First-principles data

MgRu2Ir3 (P4mm) by r2SCAN, intrinsic part, bands filled at 300 K -> spin Hall conductivity in r2SCAN with the spin along its own flow 571 ħ/e S/cm, spin Hall conductivity in r2SCAN 1206 ħ/e S/cm
HfSe2 (R-3m) by rev-vdW-DF2 -> density 7.26 g/cm³, energy above competing phases 11 meV/atom; vs observed: HfSe2 (P-3m1): density = 7.46 g/cm³
SiPOF5 (Cm) by HSE06+D3 -> theoretical least direct gap 7.45 eV, density 2.17 g/cm³, energy above competing phases 64 meV/atom
ThS2 (P63/mmc) by DFT-HSE06 -> theoretical least direct gap 1.92 eV
SrSnTe2 (C2/m) by DFT-r2SCAN -> shear modulus 23 GPa, Young's modulus 57 GPa
VPd2 (Immm), double counting: fixed, bands: r2scan, kelvin: 600 by r2SCAN+DMFT at 600 K with a fixed double counting -> resistivity's change with a tenth of the assumed scattering rate 77 %
TaBeB(112) (C2/m) by DFT-r2SCAN -> work function 4.69 eV
SrFe2Al4Si2 (P4/mmm) by r2SCAN, with independent particles -> film's extinction coefficient k at 365 nm 2.40, film's refractive index n at 365 nm 2.66
Sr2Rh (I4/m) by DFT-r2SCAN -> volume 31.7 Å³/atom
Zr6CN5 (P-31m) by DFT-r2SCAN -> bulk modulus 252 GPa
AcGaN2(011) (P2_12_12_1) by DFT-r2SCAN -> surface energy 1.06 J/m2
NaCuPt2O6 (Cmmm) by r2SCAN+U (remark: the magnetic order is undecided) -> largest atomic moment 0.58 μB, magnetisation 0.19 T, size of the spin polarisation at Fermi level 20 %, lead of parallel spins over the best other order 1 meV per magnetic atom
InTaO3 (R3m) by DFT-r2SCAN -> energy of formation -2.44 eV/atom
Be2In2Al2SeS7 (P1) by r2SCAN+rVV10 -> bulk modulus 53 GPa
TaOBr3 (P2_1/m) by DFT-PBEsol -> volume 33.7 Å³/atom
Be2VBO6 (C2) by DFT-r2SCAN -> volume 8.8 Å³/atom